Crystal, Symmetry, System, Functional, Remark, Result
amorphous InGaZnO₄ with a low mass density of 5.53 g cm⁻³, -, "H atom (neighbours Ga at 1.54 Å (which has 3 O); nearest O at 2.76 and 2.80 Å) at an O vacancy holding one H (charge 0; as H on metal; the missing O was bonded to 3 In and 1 Ga; nearest metals Ga at 1.9 Å, In at 2.6 Å, In at 2.6 Å, In at 3.2 Å and Ga at 3.2 Å)", HSE06 on r2SCAN geometries, a learned potential made the glass; this form is never the stable one in HSE06, s-channel spin population in the atom's projector augmented-wave sphere 0.005 electrons
"In,Nb-codoped polar orthorhombic ZrO₂ (Pca2₁) with 6.25% In and 6.25% Nb on the cation sites", -, "stress-free, one quasi-random Zr28In2Nb2O64 cell, single domain, axis 1 the long one and 3 along the polarization as counted from fluorite", LDA, not checked against measurements, piezoelectric coefficient e33 -1.79 C/m²; piezoelectric coefficient e31 -1.53 C/m²; piezoelectric coefficient e32 -1.72 C/m²; piezoelectric coefficient e15 -0.21 C/m²; piezoelectric coefficient e24 0.79 C/m²
"SiMe3(OEt) adsorbed on Si0.5Ge0.5(100)-(2×1), with one H on each dimer atom", -, "coverage 0.82 per nm², intact", rev-vdW-DF2//r2SCAN+rVV10, not checked against measurements; one random arrangement of the alloy, "energy of adsorption, negative when adsorption is favorable -0.41 eV"
trigonal Ta₂C, "P-3m1, trigonal", "vacancy-mediated tantalum self-diffusion, self-diffusion", optB86b-vdW on r2SCAN geometries, not checked against measurements; activation energies built on it missed their lab check, activation energy for migration within the (001) plane 2.97 eV; upper limit on the migration energy for diffusion in all three dimensions 5.74 eV
bare Ru(0001), -, "surface Ru atom (bonded to 9 Ru, and to O and C of the adsorbate; level with the adsorbate-free surface's top heavy atom) beside reacted RuCpEt(CO)2 (split into C8H10ORu (on Ru) and CO (on Ru)), coverage 0.99 per nm²", PBEsol ΔSCF on r2SCAN+rVV10 geometries, "its lab check passed, but had no case like this; other products may be lower", Ru 3d5/2 core-electron binding energy (CEBE) from EF on a scale anchored to one measured line 279.79 eV; Ru 3d5/2 BE shift from the substrate signal -0.20 eV
H-precovered GaN(000-1), -, "reaction SiH4(g) + H* → SiH3* + H2(g) (exchange with a surface group; the molecule's H atom bonds to the surface group's H atom, and the rest of the molecule stays on the surface) at a surface N atom, H on three top atoms in four, 1.05 nm² cell", r2SCAN+rVV10, not checked against measurements, "precursor-state adsorption energy before reaction (negative = bound) -0.43 eV; net reaction energy including product desorption, from separated reactants to separated products -0.30 eV; reaction energy from separated reactants to adsorbed products, before desorption -0.40 eV; desorption energy of the gas-phase product 0.10 eV"
amorphous In-Zn-O with In:Zn = 1:2, -, "O atom (neighbours Zn at 1.97 Å (which has 4 O), Zn at 2.00 Å (4 O), Zn at 2.02 Å (5 O), In at 2.09 Å (4 O); 3.1 Å from the defect) at an O vacancy (charge +1; the missing O was bonded to 2 In and 2 Zn; nearest metals In at 2.0 Å, Zn at 2.1 Å, In at 2.2 Å, Zn at 2.9 Å and Zn at 3.5 Å)", HSE06 on r2SCAN geometries, a learned potential made the glass; it may ionize in a larger cell; this form is never the stable one in HSE06, s-channel spin population in the atom's projector augmented-wave sphere 0.005 electrons; atomic p spin population (PAW sphere) 0.035 electrons
wurtzite GaN with Ca on 16.7% of the cation sites and Si on 16.7% of the cation sites, -, "(0001) film at +2% biaxial strain, one quasi-random Ga32Ca8Si8N48 cell", r2SCAN+rVV10, -, mean in-plane Born effective charge of Ga (plane normal to c) 2.70 e; mean BEC of Ga along c 2.77 e; mean in-plane Born effective charge of Ca (plane normal to c) 2.19 e; mean BEC of Ca along c 2.29 e; mean in-plane Born effective charge of Si (plane normal to c) 3.19 e; mean BEC of Si along c 3.19 e